Simulation summary

| compound | space group | case | method | scalar surface stress ½ Tr f (positive if tensile) [N/m] |
|---|---|---|---|---|
| VNiSi | #62 | (100) surface plane, outermost layer V, subsurface Ni | DFT (r2SCAN) | -0.5 |